Q: What does r²SCAN give for the (212) face of Pd₂AgHg in No. 123?
A: The surface energy γ is 1.18 J m⁻².

Task: estimate the r²SCAN result for the (101̄7) face of Li₃Ag₂F₄ in No. 166.
Answer: surface energy γ 0.53 J m⁻²

Task: estimate the r²SCAN result for the (011̄2) face of NaTeO₃ in No. 146 (remark: may be polar).
Answer: surface energy γ 0.42 J m⁻²

Q: What does r2SCAN+rVV10 give for the (012) face of LiGaSb₂ in No. 29?
A: The surface energy γ is 0.47 J m⁻².